First-principles data

Task: estimate the r²SCAN+U+rVV10 result for KMo₂Br₁₁ (P1̄, triclinic).
Answer: volume per atom 29.4 A^3/atom

Q: What does r2SCAN meta-GGA give for Ca₂Rh₃AlSi₄ (P4̄m2, tetragonal)?
A: The volume per atom is 16.9 A^3/atom.